Within DD-PBE0 on HSE06 geometries, the Si_La–N_O complex in hexagonal La2O3 in P-3m1, No. 164 (charge -1, spin 1/2, on the O site with 4 La at a mean 2.39 Å, about C1 symmetry) (remark: this charge is never the stable one; the cell is far too small for this state) is found to have a total lanthanum spin population of 0.54 electrons, a total nitrogen spin population of 0.00 electrons, a total oxygen spin population of 0.45 electrons and a total silicon spin population of 0.00 electrons.